Crystal, Theory, Density of states within about 0.4 eV of the Fermi level [states/eV per atom], Largest spin moment on one atom [μB]
brownmillerite Ca₂MnAlO₅, HSE06 hybrid DFT, 0.003, 3.443